First-principles data

tetragonal NbO2 (niobium(IV) oxide) (I41/amd)
functional: LDA
electronic density of states near the Fermi level (within about 0.2 eV): 0.237 states/eV per atom
ΔE relative to the rutile structure: -2.83 meV per atom

tetragonal CaCoNiBi2 (I-4m2)
functional: PBEsol
electronic density of states near the Fermi level (within about 0.2 eV): 0.893 states/eV per atom
spin polarization near the Fermi level: -39.93 %
highest spin moment of any atom: 0.768 μB